Calculated properties

Crystal; Symmetry; Theory; Remark; Formation energy per atom [eV atom⁻¹]
HgZn2SeTe2; #8; r²SCAN+SOC; doubtful: it includes the strain energy of another functional's geometry; -0.48
indium gallium aluminum antimonide InGaAlSb3; #38; DFT (PBEsol); -; 0.02
Cr3Pt3Au2 intermetallic; #65; DFT (PBEsol); not the ground state; 0.07
Sc6Bi2Se11S; #6; PET-OMat-S (machine-learned potential); -; -1.32
manganese cobalt boride Mn2CoB2; #65; hybrid DFT (HSE06); doubtful: it includes the strain energy of another functional's geometry; -0.11
LiSrBO3; #14; DFT (PBEsol); -; -2.70
TaSn2; P6222; hybrid DFT (HSE06); doubtful: it includes the strain energy of another functional's geometry; 0.06
Zr6B2CS3; #12; hybrid DFT (HSE06); doubtful: it includes the strain energy of another functional's geometry; -1.39
magnesium mercury zinc selenide MgHgZn2Se4; #8; SevenNet-l3i5 (machine-learned potential); -; -0.69
SnInS2Br; #11; SCAN; doubtful: it includes the strain energy of another functional's geometry; -0.70
W2Co3CuNi2; C2; DFT (PBEsol); -; 0.01
Hf3ZrN4O2; #38; MACE-MPA-0 (machine-learned potential); -; -2.26